{"formula": "a-InGaZnO4 obtained at a quenching rate of 3 K ps⁻¹", "case": "O atom (neighbours Zn at 2.04 Å (which has 4 O), In at 2.15 Å (5 O), In at 2.18 Å (5 O), In at 2.18 Å (3 O); 2.98 Å from the defect) at an O vacancy holding one H (charge 0; as H on metal; the missing O was bonded to 3 In; nearest metals In at 2.1 Å, In at 2.1 Å, In at 2.2 Å, Zn at 2.9 Å and Ga at 3.5 Å)", "xc": "HSE06 on r2SCAN geometries", "remark": "a learned potential made the glass; it may ionize in a larger cell; this form is never the stable one in HSE06", "s-projected atomic spin population (PAW sphere) [electrons]": 0.009, "on-site p spin magnetisation within the PAW radius [electrons]": 0.040}
{"formula": "am-Ga2O3", "case": "Ga atom (neighbours O at 1.81, 1.87, 1.90, 1.97 and 2.21 Å; nearest metal Ga at 2.81 Å; 4.44 Å from the defect) at an O vacancy (charge +1; the missing O was bonded to 3 Ga; nearest metals Ga at 1.7 Å, Ga at 2.3 Å, Ga at 3.1 Å, Ga at 3.3 Å and Ga at 3.6 Å)", "xc": "r²SCAN", "remark": "a learned potential made the glass; this form is never the stable one in HSE06", "s-projected atomic spin population (PAW sphere) [electrons]": 0.003, "on-site p spin magnetisation within the PAW radius [electrons]": -0.001, "d-orbital spin population in the atom's PAW sphere [electrons]": 0.002}